## C51H29Si15O5 glass (2.197 g/cc)
r2SCAN+rVV10 results
remark: a learned potential made the glass; this method failed its lab check; its conductivities tend to be low
Allen-Feldman thermal conductivity (100 K): 0.391 W/(m K)
Allen-Feldman thermal conductivity (150 K): 0.593 W/(m K)
Allen-Feldman thermal conductivity (200 K): 0.746 W/(m K)
Allen-Feldman thermal conductivity (250 K): 0.862 W/(m K)
Allen-Feldman thermal conductivity (400 K): 1.07 W/(m K)
Allen-Feldman thermal conductivity (500 K): 1.15 W/(m K)

## Ga2O3-In2O3-SnO2-ZnO glass (20.4 mol% Ga2O3, 20.4 mol% In2O3 and 18.3 mol% ZnO, balance SnO2)
r2SCAN+rVV10 results
remark: a learned potential made the glass; this method failed its lab check; its conductivities tend to be low
Allen-Feldman thermal conductivity (100 K): 0.454 W/(m K)
Allen-Feldman thermal conductivity (150 K): 0.600 W/(m K)
Allen-Feldman thermal conductivity (200 K): 0.699 W/(m K)
Allen-Feldman thermal conductivity (250 K): 0.768 W/(m K)
Allen-Feldman thermal conductivity (400 K): 0.874 W/(m K)
Allen-Feldman thermal conductivity (500 K): 0.906 W/(m K)

## amorphous Ga18S49Se33
r2SCAN+rVV10 results
remark: a learned potential made the glass; this method failed its lab check; its conductivities tend to be low
Allen-Feldman thermal conductivity (600 K): 0.163 W/(m K)

## Si0.81Mg0.19OxNy glass (N/(N+O) = 0.09)
r2SCAN+rVV10 results
remark: a learned potential made the glass; this method failed its lab check; its conductivities tend to be low
Allen-Feldman thermal conductivity (600 K): 1.23 W/(m K)

## SiO2-Al2O3-TiO2-P2O5 glass (27.8 mol% TiO2, 22.2 mol% Al2O3 and 4.4 mol% P2O5, balance SiO2)
r2SCAN+rVV10 results
remark: a learned potential made the glass; this method failed its lab check; its conductivities tend to be low
Allen-Feldman thermal conductivity (600 K): 1.14 W/(m K)

## As0.25S0.75 glass
r2SCAN+rVV10 results
remark: a learned potential made the glass; this method failed its lab check; its conductivities tend to be low
Allen-Feldman thermal conductivity (100 K): 0.133 W/(m K)
Allen-Feldman thermal conductivity (150 K): 0.144 W/(m K)
Allen-Feldman thermal conductivity (200 K): 0.149 W/(m K)
Allen-Feldman thermal conductivity (250 K): 0.152 W/(m K)
Allen-Feldman thermal conductivity (400 K): 0.155 W/(m K)
Allen-Feldman thermal conductivity (500 K): 0.156 W/(m K)

## Se41As33Sb26 glass
r2SCAN+rVV10 results
remark: a learned potential made the glass; this method failed its lab check; its conductivities tend to be low
Allen-Feldman thermal conductivity (100 K): 0.141 W/(m K)
Allen-Feldman thermal conductivity (150 K): 0.149 W/(m K)
Allen-Feldman thermal conductivity (200 K): 0.152 W/(m K)
Allen-Feldman thermal conductivity (250 K): 0.154 W/(m K)
Allen-Feldman thermal conductivity (400 K): 0.156 W/(m K)
Allen-Feldman thermal conductivity (500 K): 0.156 W/(m K)

## Ge44Se28Te28 glass
r2SCAN+rVV10 results
remark: a learned potential made the glass; this method failed its lab check; its conductivities tend to be low
Allen-Feldman thermal conductivity (100 K): 0.158 W/(m K)
Allen-Feldman thermal conductivity (150 K): 0.166 W/(m K)
Allen-Feldman thermal conductivity (200 K): 0.169 W/(m K)
Allen-Feldman thermal conductivity (250 K): 0.171 W/(m K)
Allen-Feldman thermal conductivity (400 K): 0.173 W/(m K)
Allen-Feldman thermal conductivity (500 K): 0.173 W/(m K)

## Hf0.48Y0.2Al0.17La0.15OxNy glass (N/(N+O) = 0.5)
r2SCAN+rVV10 results
remark: a learned potential made the glass; this method failed its lab check; its conductivities tend to be low
Allen-Feldman thermal conductivity (100 K): 0.376 W/(m K)
Allen-Feldman thermal conductivity (150 K): 0.503 W/(m K)
Allen-Feldman thermal conductivity (200 K): 0.600 W/(m K)
Allen-Feldman thermal conductivity (250 K): 0.672 W/(m K)
Allen-Feldman thermal conductivity (400 K): 0.788 W/(m K)
Allen-Feldman thermal conductivity (500 K): 0.824 W/(m K)

## La2O3-HfO2-ZrO2-Sc2O3 glass (33.1 mol% HfO2, 23 mol% ZrO2 and 8.6 mol% Sc2O3, balance La2O3)
r2SCAN+rVV10 results
remark: a learned potential made the glass; this method failed its lab check; its conductivities tend to be low
Allen-Feldman thermal conductivity (100 K): 0.403 W/(m K)
Allen-Feldman thermal conductivity (150 K): 0.547 W/(m K)
Allen-Feldman thermal conductivity (200 K): 0.648 W/(m K)
Allen-Feldman thermal conductivity (250 K): 0.717 W/(m K)
Allen-Feldman thermal conductivity (400 K): 0.819 W/(m K)
Allen-Feldman thermal conductivity (500 K): 0.849 W/(m K)

## MgO-doped SiO2 glass (15 mol% MgO)
r2SCAN+rVV10 results
remark: a learned potential made the glass; this method failed its lab check; its conductivities tend to be low
Allen-Feldman thermal conductivity (100 K): 0.471 W/(m K)
Allen-Feldman thermal conductivity (150 K): 0.654 W/(m K)
Allen-Feldman thermal conductivity (200 K): 0.780 W/(m K)
Allen-Feldman thermal conductivity (250 K): 0.871 W/(m K)
Allen-Feldman thermal conductivity (400 K): 1.03 W/(m K)
Allen-Feldman thermal conductivity (500 K): 1.09 W/(m K)

## Hf0.61Ba0.39OxNy glass (N/(N+O) = 0.44)
r2SCAN+rVV10 results
remark: a learned potential made the glass; this method failed its lab check; its conductivities tend to be low
Allen-Feldman thermal conductivity (600 K): 0.630 W/(m K)

## Si0.92Zr0.08OxNy glass (N/(N+O) = 0.84)
r2SCAN+rVV10 results
remark: a learned potential made the glass; this method failed its lab check; its conductivities tend to be low
Allen-Feldman thermal conductivity (100 K): 0.445 W/(m K)
Allen-Feldman thermal conductivity (150 K): 0.722 W/(m K)
Allen-Feldman thermal conductivity (200 K): 0.939 W/(m K)
Allen-Feldman thermal conductivity (250 K): 1.10 W/(m K)
Allen-Feldman thermal conductivity (400 K): 1.40 W/(m K)
Allen-Feldman thermal conductivity (500 K): 1.50 W/(m K)

## Ge43Te25Se23As9 glass
r2SCAN+rVV10 results
remark: a learned potential made the glass; this method failed its lab check; its conductivities tend to be low
Allen-Feldman thermal conductivity (600 K): 0.169 W/(m K)

## Al0.94Zr0.06OxNy glass (N/(N+O) = 0.12)
r2SCAN+rVV10 results
remark: a learned potential made the glass; this method failed its lab check; its conductivities tend to be low
Allen-Feldman thermal conductivity (100 K): 0.542 W/(m K)
Allen-Feldman thermal conductivity (150 K): 0.866 W/(m K)
Allen-Feldman thermal conductivity (200 K): 1.12 W/(m K)
Allen-Feldman thermal conductivity (250 K): 1.31 W/(m K)
Allen-Feldman thermal conductivity (400 K): 1.62 W/(m K)
Allen-Feldman thermal conductivity (500 K): 1.73 W/(m K)

## amorphous Ti56Nb44 oxide
r2SCAN+rVV10 results
remark: a learned potential made the glass; this method failed its lab check; its conductivities tend to be low
Allen-Feldman thermal conductivity (600 K): 1.11 W/(m K)

## amorphous La85Ta9Hf6 oxide
r2SCAN+rVV10 results
remark: a learned potential made the glass; this method failed its lab check; its conductivities tend to be low
Allen-Feldman thermal conductivity (600 K): 0.774 W/(m K)

## HfO2-La2O3-SrO glass (20.5 mol% La2O3 and 9.6 mol% SrO, balance HfO2)
r2SCAN+rVV10 results
remark: a learned potential made the glass; this method failed its lab check; its conductivities tend to be low
Allen-Feldman thermal conductivity (100 K): 0.401 W/(m K)
Allen-Feldman thermal conductivity (150 K): 0.534 W/(m K)
Allen-Feldman thermal conductivity (200 K): 0.629 W/(m K)
Allen-Feldman thermal conductivity (250 K): 0.694 W/(m K)
Allen-Feldman thermal conductivity (400 K): 0.795 W/(m K)
Allen-Feldman thermal conductivity (500 K): 0.824 W/(m K)

## amorphous Ta58Pb42 oxide
r2SCAN+rVV10 results
remark: a learned potential made the glass; this method failed its lab check; its conductivities tend to be low
Allen-Feldman thermal conductivity (100 K): 0.267 W/(m K)
Allen-Feldman thermal conductivity (150 K): 0.351 W/(m K)
Allen-Feldman thermal conductivity (200 K): 0.413 W/(m K)
Allen-Feldman thermal conductivity (250 K): 0.458 W/(m K)
Allen-Feldman thermal conductivity (400 K): 0.533 W/(m K)
Allen-Feldman thermal conductivity (500 K): 0.557 W/(m K)

## TiO2-Ta2O5-ZrO2 glass (27.6 mol% ZrO2 and 14.9 mol% Ta2O5, balance TiO2)
r2SCAN+rVV10 results
remark: a learned potential made the glass; this method failed its lab check; its conductivities tend to be low
Allen-Feldman thermal conductivity (100 K): 0.423 W/(m K)
Allen-Feldman thermal conductivity (150 K): 0.617 W/(m K)
Allen-Feldman thermal conductivity (200 K): 0.762 W/(m K)
Allen-Feldman thermal conductivity (250 K): 0.868 W/(m K)
Allen-Feldman thermal conductivity (400 K): 1.04 W/(m K)
Allen-Feldman thermal conductivity (500 K): 1.10 W/(m K)

## Si0.73C0.14H0.13 glass (2.281 g/cc)
r2SCAN+rVV10 results
remark: a learned potential made the glass; this method failed its lab check; its conductivities tend to be low
Allen-Feldman thermal conductivity (600 K): 0.734 W/(m K)

## Si0.69Al0.31OxNy glass (N/(N+O) = 0.5)
r2SCAN+rVV10 results
remark: a learned potential made the glass; this method failed its lab check; its conductivities tend to be low
Allen-Feldman thermal conductivity (100 K): 0.491 W/(m K)
Allen-Feldman thermal conductivity (150 K): 0.777 W/(m K)
Allen-Feldman thermal conductivity (200 K): 0.995 W/(m K)
Allen-Feldman thermal conductivity (250 K): 1.16 W/(m K)
Allen-Feldman thermal conductivity (400 K): 1.44 W/(m K)
Allen-Feldman thermal conductivity (500 K): 1.54 W/(m K)

## Te63Sb37 glass
r2SCAN+rVV10 results
remark: a learned potential made the glass; this method failed its lab check; its conductivities tend to be low
Allen-Feldman thermal conductivity (600 K): 0.172 W/(m K)

## Si0.66La0.34OxNy glass (N/(N+O) = 0.26)
r2SCAN+rVV10 results
remark: a learned potential made the glass; this method failed its lab check; its conductivities tend to be low
Allen-Feldman thermal conductivity (100 K): 0.344 W/(m K)
Allen-Feldman thermal conductivity (150 K): 0.472 W/(m K)
Allen-Feldman thermal conductivity (200 K): 0.565 W/(m K)
Allen-Feldman thermal conductivity (250 K): 0.632 W/(m K)
Allen-Feldman thermal conductivity (400 K): 0.752 W/(m K)
Allen-Feldman thermal conductivity (500 K): 0.794 W/(m K)

## Hf0.79Ti0.21O2 glass
r2SCAN+rVV10 results
remark: a learned potential made the glass; this method failed its lab check; its conductivities tend to be low
Allen-Feldman thermal conductivity (600 K): 1.02 W/(m K)

## HfO2-Y2O3-ZrO2-MgO glass (17.4 mol% ZrO2, 8.7 mol% Y2O3 and 8.7 mol% MgO, balance HfO2)
r2SCAN+rVV10 results
remark: a learned potential made the glass; this method failed its lab check; its conductivities tend to be low
Allen-Feldman thermal conductivity (600 K): 1.02 W/(m K)

## Ta2O5-ZrO2 glass (30.5 mol% ZrO2, balance Ta2O5)
r2SCAN+rVV10 results
remark: a learned potential made the glass; this method failed its lab check; its conductivities tend to be low
Allen-Feldman thermal conductivity (100 K): 0.371 W/(m K)
Allen-Feldman thermal conductivity (150 K): 0.501 W/(m K)
Allen-Feldman thermal conductivity (200 K): 0.595 W/(m K)
Allen-Feldman thermal conductivity (250 K): 0.665 W/(m K)
Allen-Feldman thermal conductivity (400 K): 0.785 W/(m K)
Allen-Feldman thermal conductivity (500 K): 0.825 W/(m K)

## amorphous Hf53Ba35Zr12 oxide
r2SCAN+rVV10 results
remark: a learned potential made the glass; this method failed its lab check; its conductivities tend to be low
Allen-Feldman thermal conductivity (600 K): 0.674 W/(m K)

## amorphous Zn80Al15In5 oxide
r2SCAN+rVV10 results
remark: a learned potential made the glass; this method failed its lab check; its conductivities tend to be low
Allen-Feldman thermal conductivity (600 K): 0.825 W/(m K)

## In2O3-ZnO-Ga2O3-SiO2 glass (29 mol% ZnO, 9.7 mol% SiO2 and 8.9 mol% Ga2O3, balance In2O3)
r2SCAN+rVV10 results
remark: a learned potential made the glass; this method failed its lab check; its conductivities tend to be low
Allen-Feldman thermal conductivity (100 K): 0.443 W/(m K)
Allen-Feldman thermal conductivity (150 K): 0.580 W/(m K)
Allen-Feldman thermal conductivity (200 K): 0.673 W/(m K)
Allen-Feldman thermal conductivity (250 K): 0.736 W/(m K)
Allen-Feldman thermal conductivity (400 K): 0.831 W/(m K)
Allen-Feldman thermal conductivity (500 K): 0.858 W/(m K)

## amorphous La67Hf25Ta8 oxide
r2SCAN+rVV10 results
remark: a learned potential made the glass; this method failed its lab check; its conductivities tend to be low
Allen-Feldman thermal conductivity (600 K): 0.840 W/(m K)

## Te45Se38Ge17 glass
r2SCAN+rVV10 results
remark: a learned potential made the glass; this method failed its lab check; its conductivities tend to be low
Allen-Feldman thermal conductivity (600 K): 0.123 W/(m K)